First-principles data

At the DFT-r2SCAN level, Na2MoO4 in C2/c shows an energy above competing phases of 26 meV/atom.
According to DFT-r2SCAN, Rh3Te in I4/mmm (no spin) has a density of 9.41 g/cm³, a cohesive energy of 4.79 eV/atom and a states at Fermi level of 1.261 per eV per atom.
At the DFT-PBE level, L12 Pt3In shows a formation energy of -0.35 eV per atom.
At the r²SCAN+rVV10 level, Ac2Pd2Hg in Pmmn shows a volume of 26.9 Å³ per atom.
At the r²SCAN+U, at the ground state's structure level, RbY2F7 in Cmmm shows an estimated depth of Eu²⁺'s 5d level below the conduction band of 1.18 eV.
At the HSE06, with the vacuum from r²SCAN+rVV10 level, a (20-1) slab of Hg2BeF6 in C2/c shows an ionisation energy by HSE06 of 9.71 eV and an electron affinity by HSE06 at the most stable face of 6.07 eV.
According to DFT-r2SCAN, Li2Ca4O5 in P-3m1 has a depth of the self-trapped hole's level of 1.68 eV and a hole self-trapping energy of 0.45 eV.
According to HSE06+D3, Nb2MoO6(SeO4)2 in C2 has a calculated band gap of 3.99 eV.
At the DFT-r2SCAN level, KLuO2 in R-3m shows a formation energy of -3.01 eV per atom.
According to PBEsol, Si: silicon with 3 As added and 2 Si removed, in charge state +2, structure e4be3a has an energy from the start of -0.89 eV.
According to DFT-r2SCAN, a (0001) slab of KBi2Te4 in R-3m has a work function of 5.77 eV.
According to DFT-r2SCAN, ThSi2N2 in P-3m1 has a volume of 16.7 Å³ per atom.
At the DFT-PBE level, H3C–Si(O)–O–Si(NH)–OH dimers shows a strain and crowding energy of 1.27 eV per dimer and an ionisation energy of 4.91 eV.
At the DFT-r2SCAN level, ThCu2Si2 in I4/mmm shows a formation energy of -0.60 eV per atom.
According to r²SCAN+rVV10, CsNb3Bi2Sb3 in P63/mmc has a net magnetic moment of 0.00 μB per atom.
According to PBE-D3, chabazite-type SiO2 with 9 sulfur bridges has a refractive index of 1.593, a static permittivity of 3.97 and a density of 1.72 g/cm³.